## Mo(CO)6 on unpassivated hexagonal La2O3(0001), coverage 0.83 per nm², intact
r2SCAN+rVV10 results
remark: a bond of the surface opens
shortest bond from adsorbate O to surface La: 2.53 Å
shortest bond from adsorbate C to surface La: 3.06 Å
shortest bond from adsorbate C to surface O: 1.25 Å
largest change in Mo-C bond length on adsorption: 0.208 Å
largest change in C-O bond length on adsorption: 0.206 Å